At the LDA level, K3Ca2SbO6 (Fddd) (ε = -3.6% along [010], all other strain components zero) shows a calculated smallest valence-to-conduction band gap at the same k-point of 2.979 eV.
According to HSE06@PBE, B6P5N (Cm) has a calculated smallest valence-to-conduction band gap at the same k-point of 2.675 eV.
At the LDA level, an ultrathin sheet of SnW3Se6Te2 (remark: doubtful: the gap is so narrow that the bands may be crossed or inverted) shows a calculated smallest valence-to-conduction band gap at the same k-point of 0.130 eV.
At the GW (G0W0@LDA) level, BaMg2Bi2 (P-3m1) (+1.2% uniaxial strain along [0001]) shows a calculated smallest valence-to-conduction band gap at the same k-point of 1.170 eV.
According to HSE06@PBE, ZrGeSi2O8 (C2) has a calculated smallest valence-to-conduction band gap at the same k-point of 6.341 eV.
At the HSE06@PBE level, Al8Se5S3 (P3m1) shows a calculated smallest valence-to-conduction band gap at the same k-point of 3.168 eV.
According to HSE06@PBE, Pb2AlSbO6 (P4/mmm) has a calculated smallest valence-to-conduction band gap at the same k-point of 2.227 eV.
According to PBEsol, ordered Ge0.5Si0.5O2 (Imm2) has a calculated smallest valence-to-conduction band gap at the same k-point of 4.149 eV.
According to HSE06@PBE, zincblende CdTe (F-43m) has a calculated smallest valence-to-conduction band gap at the same k-point of 1.442 eV. Experimentally, CdTe (F-43m) has a band gap of 1.44 eV (β, 300 K).
According to GLLB-SC, In5AlN6 (Cm) (10 GPa) has a calculated smallest valence-to-conduction band gap at the same k-point of 1.125 eV.
At the HSE06@PBE level, GaAlBN3 (Cm) (4 GPa) shows a calculated smallest valence-to-conduction band gap at the same k-point of 3.809 eV.
At the HSE06@PBE level, Sn7GeO8 (Cm) shows a calculated smallest valence-to-conduction band gap at the same k-point of 2.423 eV.
At the HSE06@PBE level, ordered In0.75Ga0.25P0.75As0.25 (Pmm2) shows a calculated smallest valence-to-conduction band gap at the same k-point of 1.157 eV.
At the PBE level, CsGeBr3 (Pm-3m) (lattice fixed to that of CsSnBr3) shows a calculated smallest valence-to-conduction band gap at the same k-point of 1.294 eV.
According to PBE, Sc2LuAlO6 (P-6m2) has a calculated smallest valence-to-conduction band gap at the same k-point of 3.701 eV.
At the HSE06@PBE level, 4H-SiC (P63mc) (+2% biaxial strain in the (0001) plane) shows a calculated smallest valence-to-conduction band gap at the same k-point of 4.341 eV. When unstrained SiC (cubic, F-43m) is measured, the smallest direct gap is 6.0 eV (300 K).